With RPBE, we obtain for an added Cu atom in CoSi2 in Fm-3m (Co-site kick-out, with the displaced Co kept in the cell) (remark: not checked against measurements) a ΔE_f relative to the most stable Cu site (Co-rich limit set by E_f = 0 for a native defect) of 0.10 eV, a ΔE_f relative to the most stable Cu site (Si-rich limit set by E_f = 0 for a native defect) of 1.01 eV and a relative formation energy of Cu (most stable site = 0) at chemical potentials midway between the two limits of 0.55 eV.